Calculated properties

r2SCAN+U run on BaV2(P2O7)2 in P-1 finished: μ0M = 0.16 T
r²SCAN run on GdB6O12H3 in R3c finished: μ0M = 0.38 T